First-principles data

We ran mBEEF on a (11-20)-oriented surface of CrMo2N4V [P-6m2] (4.1 Å film) (remark: doubtful: it includes the strain energy of another functional's geometry) and found that its specific surface energy is 2.45 J/m2.

We ran HSE06 on the (100) surface of BaNiGa3 [I4mm] (6.6 Å film) (remark: doubtful: it includes the strain energy of another functional's geometry) and found that its specific surface energy is 0.79 J/m2.

When a (010)-oriented surface of As2AuIn [C2/m] (5.5 Å film) is calculated with PBEsol, the specific surface energy is 0.89 J/m2.

We ran MACE-MPA-0 (machine-learned potential) on a (100)-oriented surface of Ru2Si2Zr [I4/mmm] (6.1 Å film) and found that its specific surface energy is 2.08 J/m2.

When a (001)-oriented surface of AgAu2Cu2Pd2 [C2/m] (11.8 Å film) is calculated with r2SCAN+SOC, the specific surface energy is 1.48 J/m2.

We ran PBEsol on a (11-20)-oriented surface of ordered AlP0.5As0.5 [P-6m2] (9.1 Å film) and found that its specific surface energy is 0.43 J/m2.

We ran r2SCAN on a (100)-oriented surface of Mg2O3Sr [Immm] (6.7 Å film) and found that its specific surface energy is 1.44 J/m2.

We ran SevenNet-l3i5 (machine-learned potential) on a (100)-oriented surface of Ni2Si2Yb [I4/mmm] (5.8 Å film) and found that its specific surface energy is 1.26 J/m2.

We ran WC on a (110)-oriented surface of Fe3MnNi [I4mm] (7.9 Å film) (remark: doubtful: it includes the strain energy of another functional's geometry) and found that its specific surface energy is 2.82 J/m2.

We ran r2SCAN on the (110) surface of Hf5Te4 [I4/m] (22.5 Å film) and found that its specific surface energy is 0.53 J/m2.

We ran HSE06 on a (10-10)-oriented surface of Ga3Ge2NiSc3 [P-62m] (22.9 Å film) (remark: doubtful: it includes the strain energy of another functional's geometry) and found that its specific surface energy is 1.01 J/m2.

We ran PBEsol on the (001) surface of PdSnS [P213] (9.2 Å film) and found that its specific surface energy is 0.81 J/m2.

When a (001)-oriented surface of CdTe [Pnma] (15.3 Å film) is calculated with SevenNet-0+D3(BJ) (machine-learned potential), the specific surface energy is 0.38 J/m2.

When a (110)-oriented surface of CuFeO [P4/nmm] (8.0 Å film) is calculated with optPBE-vdW (remark: not the ground state; doubtful: it includes the strain energy of another functional's geometry), the specific surface energy is 0.82 J/m2.

We ran PBEsol on a (10-10)-oriented surface of Mo3Nb4Ru2 [P-3m1] (7.7 Å film) and found that its specific surface energy is 2.98 J/m2.

When a (10-10)-oriented surface of ScTi2Zn6 [P6/mmm] (6.4 Å film) is calculated with PBEsol, the specific surface energy is 1.78 J/m2.

When a (11-20)-oriented surface of ordered Mg0.4Zn0.6S0.2Te0.8 [R3m] (8.6 Å film) is calculated with r2SCAN, the specific surface energy is 0.34 J/m2.

When a (100)-oriented surface of CaBe2Ge2-type Pd2Sb2Sr (13.9 Å film) is calculated with HSEsol (remark: doubtful: it includes the strain energy of another functional's geometry), the specific surface energy is 0.82 J/m2.

We ran r2SCAN on a (001)-oriented surface of GeSi5Ta3 [C2] (6.6 Å film) and found that its specific surface energy is 2.48 J/m2.

When a (110)-oriented surface of chalcopyrite BeGeN2 (7.4 Å film) is calculated with OFR2 (remark: doubtful: it includes the strain energy of another functional's geometry), the specific surface energy is 2.32 J/m2.

When a (100)-oriented surface of Ag3PSe4 [Pmn21] (11.8 Å film) is calculated with HSE12 (remark: doubtful: it includes the strain energy of another functional's geometry), the specific surface energy is 0.19 J/m2.

When a (100)-oriented surface of Ag2CuMg [I-4m2] (9.8 Å film) is calculated with HSE06 (remark: doubtful: it includes the strain energy of another functional's geometry), the specific surface energy is 0.97 J/m2.

When a (001)-oriented surface of BaO3Ti [P21/m] (12.6 Å film) is calculated with HSE06, the specific surface energy is 0.38 J/m2.

We ran r2SCAN on the (10-10) surface of IrRh2NiAl4 [R-3m] (3.6 Å film) and found that its specific surface energy is 2.28 J/m2.

We ran r2SCAN on the (001) surface of MoNiSi [Pnma] (10.4 Å film) and found that its specific surface energy is 2.72 J/m2.

When a (001)-oriented surface of CrN5Nb4 [I4/m] (6.5 Å film) is calculated with MACE-MPA-0 (machine-learned potential), the specific surface energy is 1.03 J/m2.

When the (100) surface of Ta4In [C2/m] (20.3 Å film) is calculated with PET-MAD-S 1.6 (machine-learned potential), the specific surface energy is 3.46 J/m2.

We ran PBEsol on the (100) surface of K3Na2I5 [Immm] (9.5 Å film) and found that its specific surface energy is 0.20 J/m2.

When a (11-20)-oriented surface of AgIn2Ni2 [P3m1] (6.4 Å film) is calculated with PBEsol, the specific surface energy is 1.19 J/m2.

When a (010)-oriented surface of C2N2Ti5V3 [Cm] (6.8 Å film) is calculated with PET-OMat-S (machine-learned potential), the specific surface energy is 2.19 J/m2.

We ran MACE-MPA-0 (machine-learned potential) on a (001)-oriented surface of AlPd8 [I4/mmm] (3.9 Å film) and found that its specific surface energy is 1.41 J/m2.

We ran PET-OMAD-S+D3(BJ) (machine-learned potential) on a (010)-oriented surface of ordered Zr0.5Ti0.5GeO4 [Cmm2] (9.8 Å film) and found that its specific surface energy is 1.29 J/m2.